HSE06 ΔSCF on r2SCAN geometries run on amorphous In-Ga-Zn oxide (In:Ga:Zn = 1:4:1), Ga atom (neighbours O at 1.82, 1.86, 1.89 and 1.94 Å; nearest metal In at 3.01 Å; 1.73 Å from the defect) at an O vacancy (charge +2; the missing O was bonded to 3 Ga; nearest metals Ga at 1.7 Å, Ga at 2.3 Å, Ga at 2.3 Å, Ga at 3.4 Å and Ga at 3.6 Å) (remark: not checked against measurements; a learned potential made the glass; without the cell's charged background, about 0.2 eV higher per unit of positive charge) finished: core-electron binding energy shift ΔCEBE of Ga 2p from the Ga mean in the defect-free film = 0.41 eV
TASK on r2SCAN+rVV10 geometries run on TiN/o-Hf0.5Zr0.5O2/TiN stack in short circuit ((001)-oriented Pca2_1 film, Ti-terminated (111) electrodes), 8 cation planes thick, ordered alloy, rock-salt TiN strained to fit the film, abrupt single-domain model, polarization counted from cubic fluorite, with 1/2 O removed and 1/2 N added for each outermost cation at its top interface, polarized toward the top interface (remark: not checked against measurements; the film became distorted at an interface; the reference film became distorted at an interface) finished: electron barrier shift ΔΦe at the upper interface (nonstoichiometric minus stoichiometric) = 0.24 eV
optB88-vdW on rev-vdW-DF2 geometries run on bare tetragonal SrTiO3(001), SrO-ended, ordered monolayer of the carboxylic acid C7H6O2 (R-COOH → RCOO* + H*, R = phenyl, H* on a surface anion) (remark: this kind of calculation missed its lab check) finished: surface density that minimises the energy per adsorbed molecule (2.2, 3.3 and 4.95 compared) = 2.20 molecules/nm²
r2SCAN+rVV10 run on free-standing (011) slab of nonpolar orthorhombic (Pbcn) Hf0.5Zr0.5O2 with 8 cation layers, indexed on a 4.9 × 5.7 × 5.2 Å cell, Hf and Zr in alternate planes, with 3 H2O taken up on each face per 38 Å² cell (remark: not checked against measurements; sensitive to the arrangement of H) finished: average Bader charge per cation in cation layer 1 from the higher-E_vac surface = 2.69 e, average Bader charge per cation in cation layer 2 from the higher-E_vac surface = 2.67 e, average Bader charge per cation in cation layer 3 from the higher-E_vac surface = 2.68 e, average Bader charge per cation in cation layer 4 from the higher-E_vac surface = 2.68 e, average Bader charge per cation in cation layer 5 from the higher-E_vac surface = 2.68 e, average Bader charge per cation in cation layer 6 from the higher-E_vac surface = 2.68 e
r²SCAN run on cuprite Cu2O, H–Zn complex (H(i)–Zn(Cu)), charge 0, atom: Zn with 1 H at 1.62 Å and 2 O at 1.91 to 1.95 Å, part of the defect finished: Zn Bader charge q (ground state) = 0.99 e
harmonic transition-state theory on rev-vdW-DF2 run on MoSi2(112) surface reaction SiCl4* → SiCl3* + Cl* (tetragonal structure, Si-terminated slab, 8.1 at./nm² of preadsorbed Cl), 1.24 nm² cell (remark: this method missed its lab check on clean surfaces' barriers; the surface itself rearranges; the layer has a lower arrangement that the search missed; the saddle has no imaginary mode on a rigid slab; the layer rearranges into a higher form than its reference, and a lower one may exist; may include a further rebuilding of the surface; the saddle is mainly another motion than the bond's breaking; may be too fast, as any rise to the separated fragments isn't counted) finished: log10(kf/s⁻¹) at 200 °C = -14.3, log10(kf/s⁻¹) at 300 °C = -9.7, log10(kf/s⁻¹) at 400 °C = -6.5
r2SCAN+rVV10 run on a free-standing (101) film of 6 cation layers cut from tetragonal (P42/nmc) Hf0.5Zr0.5O2, indexed on a 3.6 × 3.6 × 5.2 Å cell, Hf and Zr in alternate planes, bare, doped with 2 Nd for Hf and 1 O vacancy per 45 Å² cell, dopants in the second cation layer (remark: not checked against measurements; the doped film is only metastable; the k-mesh can miss a band edge; 4f levels left out) finished: IE (dopant-side face) = 5.85 eV, ionization energy at the surface far from the dopants = 7.15 eV, electron affinity of the surface near the dopants = 2.07 eV, E_vac − E_CBM at the far surface = 3.38 eV, calculated Eg (counting any surface states) = 3.77 eV
transition-state theory on r2SCAN+rVV10 run on clean Ta(110), reaction SiH2Cl* → SiH2* + Cl* (further dissociation; following SiH2Cl2 → SiH2Cl* + Cl*; the grafted Si is bonded to three Ta of the surface), 1.23 nm² cell (remark: not checked against measurements; its electronic state is in doubt) finished: log10 k (k in s⁻¹) at 100 °C = 7.4, log10 k (k in s⁻¹) at 200 °C = 8.6, log10 k (k in s⁻¹) at 300 °C = 9.3, log10 k (k in s⁻¹) at 400 °C = 9.9
r²SCAN run on non-crystalline InGaZnO4, In atom (bonded to 5 O; 3.58 Å from the defect) at an O vacancy holding one H (charge -1; as H on metal; the missing O was bonded to 3 In and 1 Zn; nearest metals In at 1.7 Å, Zn at 1.7 Å, In at 2.1 Å, In at 2.5 Å and Ga at 3.6 Å) (remark: such values missed their lab check, which had only other elements; a learned potential made the glass; it may ionize in a larger cell; metals trap two of the electrons, and in HSE06 such forms are almost never as stable as charge +1) finished: ¹¹⁵In NMR quadrupolar coupling parameter C_Q = 221 MHz, ηQ = 0.47
CCSD(T)//ωB97X-D3(BJ) run on gas-phase dissociative ionization e⁻ + AlMe3(py) → AlMe2(py) + CH3⁺ + 2 e⁻, py: pyridine (remark: not checked against measurements) finished: Eth (thermochemical, 0 K) = 12.96 eV
LDA run on tetragonal (P42/nmc) Hf0.5Zr0.5O2 with Mg on 3.12% of the cation sites and Ta on 6.25% of the cation sites, stress-free, one quasi-random Zr15Hf14Ta2MgO64 cell (remark: not checked against measurements) finished: tr(ε∞)/3 = 5.41
r²SCAN run on amorphous In-Ga-Zn oxide (In:Ga:Zn = 3:1:2), O atom (bonded to 3 In and 1 Zn; 3.53 Å from the defect) at interstitial H (charge -1; as a hydroxyl; nearest metals Ga at 2.3 Å, In at 2.6 Å, In at 2.8 Å, In at 2.8 Å and Ga at 3.0 Å) (remark: such values missed their lab check; a learned potential made the glass; it may ionize in a larger cell; metals trap two of the electrons, and in HSE06 such forms are almost never as stable as charge +1) finished: electric quadrupole coupling constant C_Q of the O-17 nucleus = -1.46 MHz, ηQ = 0.50